Calculated properties

HSE06-D3(BJ)//r²SCAN+rVV10 with a ωB97M-V cluster correction predicts that the etch step (*O)3SiF + CF4(g) → (*O)2SiF2 + *OCF3 (CF4 breaking the Si-O back bond) on F-terminated α-cristobalite SiO2(101) (4.9 F nm⁻²) (computational cell spanning 1.63 nm² in the surface plane) (remark: r2SCAN+rVV10 missed its lab check on barriers) has an E(TS) − E(adsorbed reactants) of 3.64 eV, a transition-state energy minus the sum of the isolated reactant energies of 3.47 eV, a reverse activation barrier of 2.91 eV and an overall barrier height (largest energy of any state relative to any preceding state) of 3.64 eV.
HSE06 + one-dimensional multiphonon theory predicts that niobium substituting for gallium (Nb_Ga) in CuAu-I ordered InGaAs2 (total magnetic moment 1 μB for q = +1 and 2 μB for q = 0) (remark: other routes probably dominate; such values missed their lab check badly, and real capture can be far faster) has a direct non-radiative multiphonon capture cross-section for electrons at 300 K, defect initially in charge state +1 of 7.9e-22 cm², a direct non-radiative multiphonon capture cross-section for electrons at 150 K, defect initially in charge state +1 of 9.1e-22 cm², a direct non-radiative multiphonon capture cross-section for electrons at 450 K, defect initially in charge state +1 of 6.7e-22 cm², an electron trapping coefficient at 300 K via direct multiphonon emission, trap charge state +1 prior to capture of 4.8e-14 cm³/s and an apparent activation energy for thermally activated electron capture, from σ_n(T) near 300 K, capture at charge +1 of -0.01 eV.
r²SCAN+rVV10 predicts that F2 on Ir(111) precovered with 0.25 ML O in fcc sites, (2×2) cell (coverage 0.98 per nm², reacted: split into 2 × F (on Ir), 1 F-F bond opened) (remark: not checked against measurements) has an adsorption energy with surface reaction, referenced to the gas-phase molecule (exothermic negative) of -5.51 eV.
PBEsol (partly with r²SCAN force constants) + T-matrix and Boltzmann transport gives interstitial Ni in α-Al2O3 (R-3c) (charge +2, 2 unpaired electrons, no free-carrier scattering, 1e20 defects/cm³, averaged over directions) (remark: the same calculation in r2SCAN missed its lab check on dopants that give free carriers; the defect's scattering is probably a little low; leaves out scattering by the defect's spin or reorientation) a phonon thermal conductivity at 200 K of 47.3 W/(m·K), a phonon thermal conductivity at 400 K of 20.9 W/(m·K) and a phonon thermal conductivity at 600 K of 14.1 W/(m·K).